With PBEsol, we obtain for InGaTeS in Ima2, #46 (remark: doubtful: the cell and its end members may not have kept one structure) an enthalpy of mixing ΔH_mix from the I4/mcm end members InGaTe2 and InGaS2 of 24.33 meV/atom.
Calculations on In2Ga2Te3S in Fmm2 with MACE-MPA-0 (machine-learned potential) (remark: doubtful: the cell and its end members may not have kept one structure) yield an enthalpy of mixing ΔH_mix from the I4/mcm end members InGaTe2 and InGaS2 of 10.50 meV/atom.
With PBEsol, we obtain for In2Ga2TeS3 in Fmm2 (remark: doubtful: the cell and its end members may not have kept one structure) an enthalpy of mixing ΔH_mix from the I4/mcm end members InGaTe2 and InGaS2 of 24.47 meV/atom.